Calculated properties

crystal; space group; system; functional; ΔE_sub [eV]
TiMo3; Fm-3m; Ti-site Sc (Sc_Ti), 1 out of 8; PBEsol; 1.05